DFT results

Task: estimate the PET-MAD-S 1.6 (machine-learned potential) result for RbC8 (space group P6/mmm) (+2% biaxial strain in the (0001) plane).
Answer: strain-induced change in total energy 17.25 meV/atom and average of the two in-plane principal stresses (tension taken as positive) 9.921 GPa

Task: estimate the DFT (PBEsol) result for ScGe2NbO8 (space group I-4) (+2% axial strain in the [001] direction).
Answer: strain-induced change in total energy 2.663 meV/atom and uniaxial tensile stress (negative in compression) 4.508 GPa

Task: estimate the PET-OMat-S (machine-learned potential) result for Mn3GaN (space group Pm-3m) (+0.8% biaxial strain in the (001) plane).
Answer: strain-induced change in total energy 1.106 meV/atom and average of the two in-plane principal stresses (tension taken as positive) 1.913 GPa

Task: estimate the PBE+D3(BJ) result for zincblende InSb (-1% axial strain in the [001] direction).
Answer: strain-induced change in total energy 0.324 meV/atom and uniaxial tensile stress (negative in compression) -0.311 GPa

Task: estimate the EAM (force field) result for Al6CuNi3Co2 (space group Cm) (-4.5% axial strain in the [001] direction).
Answer: strain-induced change in total energy 7.464 meV/atom and uniaxial tensile stress (negative in compression) -4.039 GPa

Task: estimate the GFN1-xTB (tight binding) result for ordered Ga0.75Al0.25N (space group R-3m) (+1.5% equibiaxial strain in (0001)).
Answer: strain-induced change in total energy 3.349 meV/atom and average of the two in-plane principal stresses (tension taken as positive) 3.216 GPa

Task: estimate the MACE-MPA-0 (machine-learned potential) result for Ti2MoFe (space group P2/m) (-2% uniaxial strain along [001]).
Answer: strain-induced change in total energy 2.686 meV/atom and uniaxial tensile stress (negative in compression) -2.952 GPa

Task: estimate the Stillinger-Weber (force field) result for ordered ZnS0.75Se0.25 (space group Pm) (+1.5% axial strain in the [001] direction).
Answer: strain-induced change in total energy 1.250 meV/atom and uniaxial tensile stress (negative in compression) 1.302 GPa

Q: What does MACE-MPA-0 (machine-learned potential) give for NbTiSr2O6 (space group P4/mmm) (+1.2% equibiaxial strain in (110))?
A: The strain-induced change in total energy is 3.909 meV/atom and the average of the two in-plane principal stresses (tension taken as positive) is 3.929 GPa.

Task: estimate the optB88-vdW result for PdAg2O2 (space group Immm) (applied [010]–[001] shear of +0.75%).
Answer: strain-induced change in total energy 0.023 meV/atom and shearing stress (τ) 0.073 GPa

Task: estimate the DFT-LDA result for Ti2GaTlS6 (space group Pmm2) (-1.6% equibiaxial strain in (001)).
Answer: strain-induced change in total energy 2.807 meV/atom and average of the two in-plane principal stresses (tension taken as positive) -1.057 GPa

Task: estimate the MACE-MPA-0 (machine-learned potential) result for Ni3CoTi2Si6 (space group Amm2) (+2% axial strain in the [001] direction) (remark: doubtful: it relaxed to a cell whose proportions differ from the given one's by over 8%).
Answer: strain-induced change in total energy 2.147 meV/atom and uniaxial tensile stress (negative in compression) 2.565 GPa

Task: estimate the DFT (r2SCAN) result for AuSi2N3 (space group Cmc2_1) (+1.2% equibiaxial strain in (100)).
Answer: strain-induced change in total energy 3.313 meV/atom and average of the two in-plane principal stresses (tension taken as positive) 4.221 GPa

Q: What does DFT (PBE) give for rutile-type ZrO2 (+2.4% equibiaxial strain in (100))?
A: The strain-induced change in total energy is 12.69 meV/atom and the average of the two in-plane principal stresses (tension taken as positive) is 6.547 GPa.

Task: estimate the PW91 result for beta-MnO2 ((001) biaxial strain, ε∥ = +2.4%, ε⊥ = 0) (remark: doubtful: it includes the strain energy of another functional's geometry).
Answer: strain-induced change in total energy -9.512 meV/atom

Q: What does PET-OMAD-S (machine-learned potential) give for InSc2YN4 (space group Pmm2) (+1% equibiaxial strain in (001))?
A: The strain-induced change in total energy is 2.899 meV/atom and the average of the two in-plane principal stresses (tension taken as positive) is 3.731 GPa.

Task: estimate the PET-MAD-S 1.6 (machine-learned potential) result for t-Te (-0.5% equibiaxial strain in (0001)).
Answer: strain-induced change in total energy 0.107 meV/atom and average of the two in-plane principal stresses (tension taken as positive) -0.099 GPa

Q: What does PET-OMat-S+D3(BJ) (machine-learned potential) give for Sc3Ga2N5 (space group I4/mmm) (-1.2% biaxial strain in the (001) plane)?
A: The strain-induced change in total energy is 3.899 meV/atom and the average of the two in-plane principal stresses (tension taken as positive) is -5.021 GPa.

Task: estimate the DFT (PBE) result for ordered InP0.5As0.5 (space group Cm) (+1% axial strain in the [100] direction).
Answer: strain-induced change in total energy 0.638 meV/atom and uniaxial tensile stress (negative in compression) 0.739 GPa

Task: estimate the DFT (PBEsol) result for Ag2SrSi2 (space group I4/mmm) (+3% equibiaxial strain in (001)) (remark: doubtful).
Answer: strain-induced change in total energy 12.38 meV/atom

Q: What does DFT (PBE) give for AuTe2I (space group Pmma) (applied [010]–[100] shear of +4.5%)?
A: The strain-induced change in total energy is 0.597 meV/atom and the shearing stress (τ) is 0.143 GPa.

Q: What does MACE-MPA-0 (machine-learned potential) give for YIn3N4 (space group Cmmm) (-1.5% biaxial strain in the (100) plane)?
A: The strain-induced change in total energy is 6.201 meV/atom and the average of the two in-plane principal stresses (tension taken as positive) is -5.047 GPa.

Q: What does PET-OMAD-S (machine-learned potential) give for a sheet of WReO6 (-1% biaxial strain in its plane)?
A: The strain-induced change in total energy is 3.694 meV/atom and the mean in-plane 2D stress (positive = tensile) is -3.450 N/m.

Task: estimate the DFT (PBE) result for Pd6Ge2Si (space group P-62m) ((0001) biaxial strain, ε∥ = +3.6%, ε⊥ = 0) (remark: doubtful).
Answer: strain-induced change in total energy 39.36 meV/atom